Simulation summary

With GGA-PBEsol, we obtain for Pt4Pd3Sb in I4/mmm a bulk modulus of 225 GPa. With HISS+SOC, we obtain for the (010) surface of BaAuSbSe3 in P21/m (6.1 Å film) (remark: doubtful: this k-mesh is coarse for a metal) an ionization potential of 5.3 eV. With WC, we obtain for a neutral Sr vacancy (site 1 of 2) in Sr2LaInTe4 in P2/m (32-atom cell, from the pure elements) (remark: doubtful: it includes the strain energy of another functional's geometry) a formation energy of 4.5 eV. With r²SCAN, we obtain for Ta3Nb5 in P4/mmm a formation energy of 0.0 eV/atom. With r2SCAN+D4, we obtain for Sb substituting for Se in a sheet of Ga2SeS (1 in 8) (remark: doubtful) an electron affinity of 5.4 eV. With HSE, we obtain for substitutional rhenium (RePd) in palladium (Pd) (1 out of 27) a substitution energy of -0.6 eV. With HSEsol, we obtain for a (100) film of LaAg4Al2 (about 10 Å thick (on the ordered crystal's own axes), with Cu for the outermost Ag) (remark: doubtful) a density of states within about 0.2 eV of the Fermi level of 0.383 states/eV per atom. Calculations on Al5As4Sb in C2/m with r²SCAN yield a density of states within about 0.4 eV of the Fermi level of 0.291 states/eV per atom. With optPBE-vdW, we obtain for ZrAu2Al in Fm-3m a mean Fermi velocity of 6.890 10⁵ m/s. Calculations on the (101) surface of MoSi2-type Au2Al in I4/mmm (15.6 Å film) with MS0 yield a work function of 4.8 eV. With GGA-PBEsol, we obtain for an antimony-on-tin substitution (SbSn) (site 1 of 3) in Sr2MgGa3Sn4 in C222 (1 out of 12) a substitution energy of 0.1 eV. With GGA-PBEsol, we obtain for a neutral scandium vacancy (Vac_Sc) in ScTi2VO6 in R3 (40-site supercell, all Δμ = 0 relative to the elemental phases) a formation energy of 3.5 eV.